{"compound": "BaZnAl", "space_group": "Cmcm", "method": "r2SCAN+rVV10", "spectral width of the indefinite-permittivity range [eV]": 0.00, "average interband contribution to Im(ε) in the 800–2500 nm range": 21}
{"compound": "Ca2Pd3Sb4", "space_group": "I4/mmm", "method": "DFT (r2SCAN)", "spectral width of the indefinite-permittivity range [eV]": 0.00, "average interband contribution to Im(ε) in the 800–2500 nm range": 37}
{"compound": "ScIrZn", "space_group": "P-62m", "method": "DFT (r2SCAN)", "spectral width of the indefinite-permittivity range [eV]": 0.00, "average interband contribution to Im(ε) in the 800–2500 nm range": 40}
{"compound": "ZrNi2B2", "space_group": "Cmc2_1", "method": "DFT (r2SCAN)", "spectral width of the indefinite-permittivity range [eV]": 0.00, "average interband contribution to Im(ε) in the 800–2500 nm range": 38}
{"compound": "Sc4MgPtCu2", "space_group": "R-3m", "method": "DFT (r2SCAN)", "spectral width of the indefinite-permittivity range [eV]": 0.00, "average interband contribution to Im(ε) in the 800–2500 nm range": 31}
{"compound": "Ta3VMo2", "space_group": "P4/mmm", "method": "DFT (r2SCAN)", "spectral width of the indefinite-permittivity range [eV]": 0.00, "average interband contribution to Im(ε) in the 800–2500 nm range": 60}
{"compound": "La2Ni4RhGe3", "space_group": "P-4m2", "method": "DFT (r2SCAN)", "spectral width of the indefinite-permittivity range [eV]": 0.00, "average interband contribution to Im(ε) in the 800–2500 nm range": 31}
{"compound": "Y2MgNi4Sn3", "space_group": "P-4m2", "method": "DFT (r2SCAN)", "spectral width of the indefinite-permittivity range [eV]": 0.00, "average interband contribution to Im(ε) in the 800–2500 nm range": 29}